crystal, system, method, remark, C_Q(¹⁷O) [MHz]
a-InGaZnO4 (cooling rate 270 K/ps), "O atom (bonded to 1 In and 2 Ga; 3.99 Å from the defect) at interstitial H (charge +1; as a hydroxyl; nearest metals Zn at 2.3 Å, Zn at 2.4 Å, Ga at 2.5 Å, Ga at 2.8 Å and In at 3.2 Å)", LAK on r2SCAN geometries, such values missed their lab check; a learned potential made the glass, -2.82